Calculated properties

Task: estimate the HSE06 result for an O vacancy with added 2 H near the interface of SiO2 on the polar faces of 4H-SiC (3.1 Å into the amorphous SiO2 from interface 1, the Si face, (0001), of 4H-SiC against SiO2) (remark: one site in one model; its depth differs with its charge; not checked against measurements).
Answer: binding energy (positive if bound) relative to 2 separate atoms of interstitial H 4.1 Å into the amorphous SiO2 (Fermi level at mid-gap of 4H-SiC) 3.50 eV and binding energy (positive if bound) relative to 2 separate atoms of interstitial H 4.1 Å into the amorphous SiO2 (Fermi level at the CBM of 4H-SiC) 3.61 eV